Simulation summary

Ba3CaFe2O9 in P63/mmc, no. 194, at a temperature of 600 K / r2SCAN+U / lattice thermal conductivity: 1.5 W/(m K) / isotopically pure lattice thermal conductivity: 1.6 W/(m K) / lattice thermal conductivity in 100 nm grains: 1.4 W/(m K) / lattice thermal diffusivity: 0.55 mm²/s / isochoric heat capacity: 2.82 MJ/(m³ K) / heat capacity weighted anharmonic linewidth percent of frequency: 4.7
Na2TiO3 in C2/c, no. 15, at a temperature of 300 K / r²SCAN / lattice thermal conductivity: 7.6 W/(m K) / isotopically pure lattice thermal conductivity: 7.6 W/(m K) / lattice thermal conductivity in 100 nm grains: 5.4 W/(m K) / lattice thermal diffusivity: 3.1 mm²/s / isochoric heat capacity: 2.45 MJ/(m³ K) / heat capacity weighted anharmonic linewidth percent of frequency: 2.1
Dy3NiGaS7 in P63, no. 173, at a temperature of 600 K / r²SCAN / lattice thermal conductivity: 0.96 W/(m K) / isotopically pure lattice thermal conductivity: 0.96 W/(m K) / lattice thermal conductivity in 100 nm grains: 0.81 W/(m K) / lattice thermal diffusivity: 0.48 mm²/s / isochoric heat capacity: 2.00 MJ/(m³ K) / heat capacity weighted anharmonic linewidth percent of frequency: 4.7
27R-SiC, at a temperature of 600 K / r²SCAN / lattice thermal conductivity (a): 140 W/(m K) / lattice thermal conductivity (b): 140 W/(m K) / lattice thermal conductivity (c): 110 W/(m K)
YAsS4 in P-1, no. 2, at a temperature of 600 K / r2SCAN+rVV10 / lattice thermal conductivity: 1.2 W/(m K) / isotopically pure lattice thermal conductivity: 1.2 W/(m K) / lattice thermal conductivity in 100 nm grains: 1.0 W/(m K) / lattice thermal diffusivity: 0.75 mm²/s / isochoric heat capacity: 1.64 MJ/(m³ K) / heat capacity weighted anharmonic linewidth percent of frequency: 3.9
Heusler Co2MnSi in Fm-3m, at 600 K / r²SCAN (remark: metallic, and in good metals electrons carry most of the heat; by PBEsol, their part is 67 W/(m K) at 300 K; the lattice part leaves out scattering by electrons, so may be too high) / lattice thermal conductivity: 14 W/(m K) / isotopically pure lattice thermal conductivity: 14 W/(m K) / lattice thermal conductivity in 100 nm grains: 12 W/(m K) / lattice thermal diffusivity: 3.9 mm²/s / isochoric heat capacity: 3.68 MJ/(m³ K) / heat capacity weighted anharmonic linewidth percent of frequency: 0.83
Li2PtO3 in C2/m, no. 12, at a temperature of 300 K / r²SCAN / lattice thermal conductivity (a): 5.1 W/(m K) / lattice thermal conductivity (b): 4.9 W/(m K) / lattice thermal conductivity (c): 3.3 W/(m K)
double perovskite Sr2NiMoO6 in I4/m, no. 87, at a temperature of 300 K / r2SCAN+U / lattice thermal conductivity (a): 2.4 W/(m K) / lattice thermal conductivity (b): 2.4 W/(m K) / lattice thermal conductivity (c): 2.9 W/(m K)
YIn(AsO4)2 in I-4m2, no. 119, at a temperature of 300 K / r²SCAN / lattice thermal conductivity: 5.6 W/(m K) / isotopically pure lattice thermal conductivity: 5.6 W/(m K) / lattice thermal conductivity in 100 nm grains: 4.2 W/(m K) / lattice thermal diffusivity: 2.3 mm²/s / isochoric heat capacity: 2.42 MJ/(m³ K) / heat capacity weighted anharmonic linewidth percent of frequency: 2.2
RuTe2 in Pa-3, no. 205, at a temperature of 600 K / r²SCAN / lattice thermal conductivity: 8.4 W/(m K) / isotopically pure lattice thermal conductivity: 8.9 W/(m K) / lattice thermal conductivity in 100 nm grains: 6.0 W/(m K) / lattice thermal diffusivity: 4.6 mm²/s / isochoric heat capacity: 1.83 MJ/(m³ K) / heat capacity weighted anharmonic linewidth percent of frequency: 0.53
PrSc3(BO3)4 in C2/c, no. 15, at a temperature of 300 K / r²SCAN / lattice thermal conductivity: 3.2 W/(m K) / isotopically pure lattice thermal conductivity: 3.2 W/(m K) / lattice thermal conductivity in 100 nm grains: 2.8 W/(m K) / lattice thermal diffusivity: 1.3 mm²/s / isochoric heat capacity: 2.39 MJ/(m³ K) / heat capacity weighted anharmonic linewidth percent of frequency: 2.0
Mn2Ta2O7 in C2/m, at 300 K / r2SCAN+U / lattice thermal conductivity (a): 2.4 W/(m K) / lattice thermal conductivity (b): 1.8 W/(m K) / lattice thermal conductivity (c): 1.9 W/(m K)
AgAlSiS4 in I-4, no. 82, at a temperature of 300 K / r²SCAN / lattice thermal conductivity: 2.7 W/(m K) / isotopically pure lattice thermal conductivity: 2.7 W/(m K) / lattice thermal conductivity in 100 nm grains: 1.5 W/(m K) / lattice thermal diffusivity: 1.7 mm²/s / isochoric heat capacity: 1.59 MJ/(m³ K) / heat capacity weighted anharmonic linewidth percent of frequency: 2.8
ZrS2 in P63mc, no. 186, at a temperature of 300 K / r2SCAN+rVV10 / lattice thermal conductivity: 11 W/(m K) / isotopically pure lattice thermal conductivity: 11 W/(m K) / lattice thermal conductivity in 100 nm grains: 5.9 W/(m K) / lattice thermal diffusivity: 6.6 mm²/s / isochoric heat capacity: 1.62 MJ/(m³ K) / heat capacity weighted anharmonic linewidth percent of frequency: 4.7; vs experiment: ZrS2 (P-3m1): thermal conductivity = 2.22 W/(m K)
GaAl2Te3 in C2/m, at 300 K / r2SCAN+rVV10 / lattice thermal conductivity: 5.7 W/(m K) / isotopically pure lattice thermal conductivity: 5.9 W/(m K) / lattice thermal conductivity in 100 nm grains: 3.2 W/(m K) / lattice thermal diffusivity: 4.6 mm²/s / isochoric heat capacity: 1.24 MJ/(m³ K) / heat capacity weighted anharmonic linewidth percent of frequency: 0.79
Ti4C3N in Pm-3m, no. 221, at a temperature of 600 K / r²SCAN (remark: metallic, and in good metals electrons carry most of the heat; by r2SCAN, their part is 48 W/(m K) at 300 K; the lattice part leaves out scattering by electrons, so may be too high) / lattice thermal conductivity: 19 W/(m K) / isotopically pure lattice thermal conductivity: 19 W/(m K) / lattice thermal conductivity in 100 nm grains: 13 W/(m K) / lattice thermal diffusivity: 5.0 mm²/s / isochoric heat capacity: 3.76 MJ/(m³ K) / heat capacity weighted anharmonic linewidth percent of frequency: 1.4
SrGaAlTe4 in P4/nbm, no. 125, at a temperature of 300 K / r2SCAN+rVV10 / lattice thermal conductivity (a): 1.5 W/(m K) / lattice thermal conductivity (b): 1.5 W/(m K) / lattice thermal conductivity (c): 2.6 W/(m K)
Ti3Pt4Bi2Sb2 in I-42m, no. 121, at a temperature of 300 K / r²SCAN / lattice thermal conductivity: 9.7 W/(m K) / isotopically pure lattice thermal conductivity: 9.8 W/(m K) / lattice thermal conductivity in 100 nm grains: 4.2 W/(m K) / lattice thermal diffusivity: 5.5 mm²/s / isochoric heat capacity: 1.78 MJ/(m³ K) / heat capacity weighted anharmonic linewidth percent of frequency: 0.45
orthorhombic CaHfO3 in Pnma, no. 62, at a temperature of 300 K / r²SCAN / lattice thermal conductivity: 4.9 W/(m K) / isotopically pure lattice thermal conductivity: 4.9 W/(m K) / lattice thermal conductivity in 100 nm grains: 3.5 W/(m K) / lattice thermal diffusivity: 1.9 mm²/s / isochoric heat capacity: 2.62 MJ/(m³ K) / heat capacity weighted anharmonic linewidth percent of frequency: 2.3
Sc4N2Se3 in C2/m, at 600 K / r²SCAN / lattice thermal conductivity (a): 2.1 W/(m K) / lattice thermal conductivity (b): 3.2 W/(m K) / lattice thermal conductivity (c): 2.4 W/(m K)
Nb2Co2GaSb in I-42d, no. 122, at a temperature of 300 K / r²SCAN / lattice thermal conductivity (a): 19 W/(m K) / lattice thermal conductivity (b): 19 W/(m K) / lattice thermal conductivity (c): 18 W/(m K)
SrPtWO6 in P312, at 300 K / r²SCAN / lattice thermal conductivity: 4.8 W/(m K) / isotopically pure lattice thermal conductivity: 4.8 W/(m K) / lattice thermal conductivity in 100 nm grains: 3.4 W/(m K) / lattice thermal diffusivity: 2.2 mm²/s / isochoric heat capacity: 2.22 MJ/(m³ K) / heat capacity weighted anharmonic linewidth percent of frequency: 1.5
Mg3ZnO4 in R-3m, no. 166, at a temperature of 600 K / r²SCAN / lattice thermal conductivity (a): 7.4 W/(m K) / lattice thermal conductivity (b): 7.4 W/(m K) / lattice thermal conductivity (c): 4.5 W/(m K)
SrGeS2 in Pmc21, no. 26, at a temperature of 300 K / r²SCAN / lattice thermal conductivity: 2.3 W/(m K) / isotopically pure lattice thermal conductivity: 2.3 W/(m K) / lattice thermal conductivity in 100 nm grains: 1.8 W/(m K) / lattice thermal diffusivity: 1.4 mm²/s / isochoric heat capacity: 1.65 MJ/(m³ K) / heat capacity weighted anharmonic linewidth percent of frequency: 3.5
Mo6Co7 μ phase, at a temperature of 600 K / r²SCAN (remark: metallic, and in good metals electrons carry most of the heat; the lattice part leaves out scattering by electrons, so may be too high) / lattice thermal conductivity (a): 6.0 W/(m K) / lattice thermal conductivity (b): 6.0 W/(m K) / lattice thermal conductivity (c): 5.1 W/(m K)
Co2Al5 in P63/mmc, no. 194, at a temperature of 600 K / r²SCAN (remark: metallic, and in good metals electrons carry most of the heat; the lattice part leaves out scattering by electrons, so may be too high) / lattice thermal conductivity (a): 3.5 W/(m K) / lattice thermal conductivity (b): 3.5 W/(m K) / lattice thermal conductivity (c): 4.3 W/(m K)
zinc-blende CdSe, at a temperature of 300 K / r2SCAN+rVV10 / lattice thermal conductivity: 7.1 W/(m K) / isotopically pure lattice thermal conductivity: 7.3 W/(m K) / lattice thermal conductivity in 100 nm grains: 3.3 W/(m K) / lattice thermal diffusivity: 5.0 mm²/s / isochoric heat capacity: 1.41 MJ/(m³ K) / heat capacity weighted anharmonic linewidth percent of frequency: 2.6; vs experiment: CdSe (hexagonal, P63mc): thermal conductivity = 0.09 W/(cm K)
MoPt2-type VPt2 in Immm, no. 71, at a temperature of 600 K / r²SCAN (remark: metallic, and in good metals electrons carry most of the heat; by PBEsol, their part is 55 W/(m K) at 300 K; the lattice part leaves out scattering by electrons, so may be too high) / lattice thermal conductivity: 4.3 W/(m K) / isotopically pure lattice thermal conductivity: 4.3 W/(m K) / lattice thermal conductivity in 100 nm grains: 3.5 W/(m K) / lattice thermal diffusivity: 1.5 mm²/s / isochoric heat capacity: 2.81 MJ/(m³ K) / heat capacity weighted anharmonic linewidth percent of frequency: 2.1
Nd2O2Se in P-3m1, no. 164, at a temperature of 300 K / r²SCAN / lattice thermal conductivity: 13 W/(m K) / isotopically pure lattice thermal conductivity: 14 W/(m K) / lattice thermal conductivity in 100 nm grains: 8.1 W/(m K) / lattice thermal diffusivity: 7.0 mm²/s / isochoric heat capacity: 1.86 MJ/(m³ K) / heat capacity weighted anharmonic linewidth percent of frequency: 1.3
α-cristobalite GeO2 in P41212, no. 92, at a temperature of 600 K / r²SCAN / lattice thermal conductivity: 2.9 W/(m K) / isotopically pure lattice thermal conductivity: 2.9 W/(m K) / lattice thermal conductivity in 100 nm grains: 2.4 W/(m K) / lattice thermal diffusivity: 1.1 mm²/s / isochoric heat capacity: 2.51 MJ/(m³ K) / heat capacity weighted anharmonic linewidth percent of frequency: 4.9
Rb2CuVS4 in Fddd, at 300 K / r2SCAN+rVV10 / lattice thermal conductivity (a): 2.3 W/(m K) / lattice thermal conductivity (b): 0.85 W/(m K) / lattice thermal conductivity (c): 0.53 W/(m K)
CuInSeS in R3m, no. 160, at a temperature of 300 K / r²SCAN (remark: metallic, and in good metals electrons carry most of the heat; the lattice part leaves out scattering by electrons, so may be too high) / lattice thermal conductivity (a): 6.7 W/(m K) / lattice thermal conductivity (b): 6.7 W/(m K) / lattice thermal conductivity (c): 4.9 W/(m K)